Simulation summary

amorphous InGaZnO4 (cooled at 270 K/ps), O atom (bonded to 1 In, 1 Ga and 2 Zn; 2.50 Å from the defect) at an O vacancy holding two H (charge 0; as two H on metals; the missing O was bonded to 2 In and 2 Ga; nearest metals Ga at 1.8 Å, In at 2.1 Å, Ga at 2.4 Å, In at 2.5 Å and In at 3.6 Å); r²SCAN (remark: not checked against measurements; a learned potential made the glass; with the core hole its sign may differ); initial-state ΔBE(O 1s) vs. the O mean in the defect-free film 0.25 eV; initial-state O 1s core-level binding energy shift relative to the same atom in the defect-free structure 0.48 eV